Computed values

| Compound | Case | Theory | Remark | Result |
|---|---|---|---|---|
| rutile TiO2 | (111) film clamped to the lattice of WO2, space group C2/c | GGA-PBEsol | not checked against measurements | elastic strain energy relative to the stress-free state 77.6 meV per formula unit; ⟨σ_∥⟩ (tension positive) 6.7 GPa; in-plane misfit strain from the basal lattice constant (tensile positive) 6.46 %; in-plane strain imposed via lattice parameter c (positive = tensile) -5.80 % |
| perovskite-structured NaTaO3 | (001)-oriented film under -1% biaxial strain, Pnma phase | GGA-PBEsol | not checked against measurements | elastic strain energy relative to the stress-free state 11.5 meV per formula unit; ⟨σ_∥⟩ (tension positive) -2.8 GPa |
| TiO2 crystallized in the anatase phase | epitaxial (100) film at +1% misfit strain, orthorhombic Imma | r2SCAN+rVV10 | not checked against measurements | elastic strain energy relative to the stress-free state 6.6 meV per formula unit; ⟨σ_∥⟩ (tension positive) 2.9 GPa |
| perovskite-structured LaLuO3 | (001) layer biaxially strained by +3%, P21/m space group | LDA | not checked against measurements | elastic strain energy relative to the stress-free state 105.3 meV per formula unit; ⟨σ_∥⟩ (tension positive) 7.8 GPa |
| B1 MgO | (001) film clamped to the lattice of TiN, space group Fm-3m | GGA-PBEsol | not checked against measurements; functionals give different space groups | elastic strain energy relative to the stress-free state 0.1 meV per formula unit; ⟨σ_∥⟩ (tension positive) -0.6 GPa; in-plane biaxial strain (tensile positive) -0.16 % |
| perovskite-structured BaSnO3 | (001) layer biaxially strained by -1%, P4/mmm space group | r2SCAN+rVV10 | not checked against measurements; functionals give different space groups | elastic strain energy relative to the stress-free state 15.3 meV per formula unit; ⟨σ_∥⟩ (tension positive) -3.6 GPa |
| perovskite SrTiO3:Ba (3 Ba_Sr per 4 f.u.) | lowest arrangement found, (110) film clamped to the lattice of SrRuO3, space group Pmm2 | GGA-PBEsol | not checked against measurements; for one orientation of the dopants | elastic strain energy relative to the stress-free state 29.6 meV per formula unit; ⟨σ_∥⟩ (tension positive) -5.3 GPa; in-plane biaxial strain (tensile positive) -1.65 % |
| 4-formula-unit SrTiO3 perovskite supercell with 1 La substituted for Sr and 1 Al for Ti | lowest-energy configuration found, (001) film coherently strained to SrVO3, space group P2 | GGA-PBEsol | not checked against measurements; for one orientation of the dopants | elastic strain energy relative to the stress-free state 9.5 meV per formula unit; ⟨σ_∥⟩ (tension positive) -3.0 GPa; in-plane biaxial strain (tensile positive) -1.28 % |
| rutile TiO2 with 2 Sc_Ti and 1 V_O per 8-f.u. cell | film orientation: (110), biaxial strain: -2%, configuration: lowest-energy found, space group: Imm2 | LDA | not checked against measurements; for one orientation of the dopants | elastic strain energy relative to the stress-free state 40.8 meV per formula unit; ⟨σ_∥⟩ (tension positive) -10.3 GPa |
| anatase TiO2 with 1 Ti replaced by Zr in a supercell of 8 formula units | (001) epitaxial film at a biaxial misfit strain of -2%, P1 phase | r2SCAN+rVV10 | not checked against measurements | elastic strain energy relative to the stress-free state 25.6 meV per formula unit; ⟨σ_∥⟩ (tension positive) -5.7 GPa |
| TiO2:Si (rutile, 1 Si_Ti in 8 f.u.) | (110) film coherently strained to SnO2, space group P1 | r2SCAN+rVV10 | not checked against measurements; for one orientation of the dopants | elastic strain energy relative to the stress-free state 321.1 meV per formula unit; ⟨σ_∥⟩ (tension positive) 13.1 GPa; in-plane misfit strain from the basal lattice constant (tensile positive) 4.58 %; in-plane strain imposed via lattice parameter c (positive = tensile) 9.58 % |
| perovskite SrTiO3 | (110) film at -3% biaxial strain, space group Imma | LDA | not checked against measurements | elastic strain energy relative to the stress-free state 116.1 meV per formula unit; ⟨σ_∥⟩ (tension positive) -11.7 GPa |
| rock-salt MgO with 4 Be for Mg in 16 formula units | one quasi-random cell, (001) film at -2% biaxial strain, space group P1 | LDA | not checked against measurements | elastic strain energy relative to the stress-free state 12.7 meV per formula unit; ⟨σ_∥⟩ (tension positive) -6.0 GPa |
| perovskite SrTiO3:Zr (1 Zr_Ti per 4 f.u.) | (110) film coherently strained to SrRuO3, space group P1 | LDA | not checked against measurements; for one orientation of the dopants | elastic strain energy relative to the stress-free state 25.4 meV per formula unit; ⟨σ_∥⟩ (tension positive) -4.2 GPa; in-plane biaxial strain (tensile positive) -1.12 % |
| perovskite-structured CaTiO3 | (001) film, -1% epitaxial strain, Pm phase | r2SCAN+rVV10 | not checked against measurements | elastic strain energy relative to the stress-free state 12.2 meV per formula unit; ⟨σ_∥⟩ (tension positive) -3.7 GPa |
| rutile-type TiO2 | (110) film clamped to the lattice of IrO2, space group Cmm2 | r2SCAN+rVV10 | not checked against measurements | elastic strain energy relative to the stress-free state 140.2 meV per formula unit; ⟨σ_∥⟩ (tension positive) 6.7 GPa; in-plane misfit strain from the basal lattice constant (tensile positive) -2.40 %; in-plane strain imposed via lattice parameter c (positive = tensile) 7.12 % |